CoNi3S4 (P-43m) was studied in r²SCAN, where its average volume per atom equals 16.4 Å^3/atom.